DFT results

formula & space group & case & functional & result \\
\hline
BaNiO2 & Cmcm & +3.6% shear strain between [001] and [010] & PET-OMat-S (machine-learned potential) & total energy per atom referenced to zero strain 1.859 meV atom⁻¹; shear stress σs 0.996 GPa \\
Mn-Pt compound MnPt5 & Cmmm, #65 & - & AM05 & magnetization M 0.76 μB per atom \\
ZrPd5 & Cmmm & - & PBEsol & ΔHf -0.61 eV per atom \\
GaIn4BAs6 & C222, #21 & - & SOGGA11 & calculated energy band gap 0.00 eV \\
C49 HfGe2 & - & (001)-plane biaxial strain: +1.5%, cell clamped out of plane & LDA & electronic density of states near the Fermi level (within about 0.2 eV) 0.293 states/eV per atom \\
InAl2N3 & P3m1 & -3% uniaxial strain along [0001] & HSE06 & calculated energy band gap 2.57 eV \\
In4Al2N5Sb & P3m1 & - & r2SCAN+SOC & V/N 16.4 Å³ per atom \\
GaLiSiSe4 & I-4, #82 & - & r2SCAN & theoretical density 4.014 g/cm³; ⟨dNN⟩ 2.343 angstrom; unit-cell edge length a 5.960 angstrom; unit cell dimension c 9.800 angstrom; ⟨dNN⟩ (Li site, 4-fold coordination) 2.574 angstrom \\
AgCu2AsTe4 & I-42m & -1.6% biaxial strain in the (001) plane & PBEsol & electronic density of states near the Fermi level (within about 0.2 eV) 0.325 states/eV per atom; total energy per atom referenced to zero strain 2.497 meV atom⁻¹; average in-plane stress (tensile positive) -0.929 GPa \\
lutetium molybdenum silicide (LuMo2Si2) & I4/mmm, #139 & - & HSE06 & electronic density of states near the Fermi level (within about 0.2 eV) 0.555 states/eV per atom \\
ordered Sr0.5Ca0.5Rh2Sn2 & Cmmm, #65 & - & PET-OMAD-S (machine-learned potential) & softest optical mode frequency at q = 0 (negative if unstable) 27.40 cm^-1 \\
Nb-Pt-Ag compound NbPtAg4 & F-43m, #216 & - & HSE06 & softest optical mode frequency at q = 0 (negative if unstable) -53.74 cm^-1 \\